First-principles data

1. formation of O* and Si* from SiO* on Si-terminated TiSi2(111) (Strukturbericht C54): harmonic transition-state theory on optB88-vdW//rev-vdW-DF2 (remark: the same calculation in rev-vdW-DF2 missed its lab check on barriers; the surface itself rearranges) base-10 logarithm of the per-site reverse rate constant in s⁻¹ at 300 °C and unit coverages 9.2
2. the reaction Al(CH3)3Cl* + MoOCl2* → Al(CH3)2Cl* + MoO(CH3)Cl2* on Mo(110): harmonic transition-state theory on rev-vdW-DF2 (remark: this method missed its lab check on barriers; a bond is so stretched that an adsorbate may be little more than its pieces; close to its periodic image, so may depend on the cell's size; a lower path, on which other bonds change too, may exist; only an estimate, as no saddle converged) base-10 logarithm of the per-site reverse rate constant in s⁻¹ at 300 °C and unit coverages 3.3
3. AlH(CH3)2I* + TiI3* ⟶ Ti(CH3)I3* + AlH(CH3)I* step at the Al-terminated γ-TiAl (110) slab: harmonic transition-state theory on rev-vdW-DF2 (remark: this method missed its lab check on barriers; only an estimate, as no saddle converged) base-10 logarithm of the per-site reverse rate constant in s⁻¹ at 300 °C and unit coverages 9.8
4. reaction Co(tmeda)(C2H4)Cl* → Co(tmeda)Cl* + C2H4* on Al/Co-terminated CoAl(110), tmeda: tetramethylethylenediamine: harmonic transition-state theory on r²SCAN+rVV10//rev-vdW-DF2 (remark: the same calculation in rev-vdW-DF2 missed its lab check on barriers; the energy of spin polarization is rev-vdW-DF2's; may be too high, as its change with spin is borrowed; the slab's lower magnetic state isn't used) base-10 logarithm of the per-site reverse rate constant in s⁻¹ at 300 °C and unit coverages 2.0
5. Si2H6_ads + F_ads → SiH3SiH2_ads + HF_ads over IrSi(011) with Si termination (cell axes b < a < c): harmonic transition-state theory on optB88-vdW//rev-vdW-DF2 (remark: the same calculation in rev-vdW-DF2 missed its lab check on barriers; an adsorbate has partly split; the path may rise further; only an estimate, as no saddle converged) base-10 logarithm of the per-site reverse rate constant in s⁻¹ at 300 °C and unit coverages 9.3
6. elementary step SiH4* → SiH3* + H* on Cl-covered Rh(111) with 7.0 preadsorbed Cl atoms per nm², supercell area of 1.01 nm²: harmonic transition-state theory on r²SCAN+rVV10//rev-vdW-DF2 (remark: the same calculation in rev-vdW-DF2 missed its lab check on clean surfaces' barriers; an adsorbed state may be short-lived; the slab's lower magnetic state isn't used) base-10 logarithm of the per-site reverse rate constant in s⁻¹ at 300 °C and unit coverages 11.3
7. elementary step *SiCH3 + *H → *CH4 + *Si on the Ni-terminated (100) surface of δ-phase Ni2Si (b < a < c setting): harmonic transition-state theory on rev-vdW-DF2 (remark: this method missed its lab check on barriers; the surface itself rearranges) base-10 logarithm of the per-site reverse rate constant in s⁻¹ at 300 °C and unit coverages -4.2
8. Mo(HF)NF5* → MoNF5* + HF* on the Mo/N-terminated β-Mo2N(001) surface: harmonic transition-state theory on optB88-vdW//rev-vdW-DF2 (remark: the same calculation in rev-vdW-DF2 missed its lab check on barriers; no saddle, as the path falls straight to the products; a reactant or product has no intact minimum) base-10 logarithm of the per-site reverse rate constant in s⁻¹ at 300 °C and unit coverages 7.8
9. decomposition of chemisorbed or physisorbed Al(CH2CHCH2)I2 to surface-bound Al(CH2CHCH2)I and I on Al/Ni-terminated NiAl(110): harmonic transition-state theory on r²SCAN+rVV10//rev-vdW-DF2 (remark: the same calculation in rev-vdW-DF2 missed its lab check on barriers) base-10 logarithm of the per-site reverse rate constant in s⁻¹ at 300 °C and unit coverages 9.6, base-10 logarithm of the reactive sticking coefficient at 300 °C 0.0
10. reaction Ru(chd)(CO)3* → Ru(chd)(CO)2* + CO* on Al-terminated RuAl(100), chd: 1,3-cyclohexadiene: harmonic transition-state theory on r²SCAN+rVV10//rev-vdW-DF2 (remark: the same calculation in rev-vdW-DF2 missed its lab check on barriers; DFT didn't follow the whole path) base-10 logarithm of the per-site reverse rate constant in s⁻¹ at 300 °C and unit coverages -3.8, base-10 logarithm of the reactive sticking coefficient at 300 °C -0.1
11. hexagonal MoSi2(10-11) surface reaction MoH2(ad) + H(ad) → MoH(ad) + H2(ad) (Si termination): harmonic transition-state theory on optB88-vdW//rev-vdW-DF2 (remark: the same calculation in rev-vdW-DF2 missed its lab check on barriers; the saddle is only one stage's, and another may be higher; DFT didn't follow the whole path) base-10 logarithm of the per-site reverse rate constant in s⁻¹ at 300 °C and unit coverages 9.2
12. the reaction cyclo[C(CCH2)CCHCHCH]* → cyclo[C(C)CCHCHCH]* + CH2* on Ni/Si-terminated NiSi(111): harmonic transition-state theory on r²SCAN+rVV10//rev-vdW-DF2 (remark: the same calculation in rev-vdW-DF2 missed its lab check on barriers; the surface itself rearranges; the barrier may be too low, as DFT didn't follow the whole path) base-10 logarithm of the per-site reverse rate constant in s⁻¹ at 300 °C and unit coverages -1.9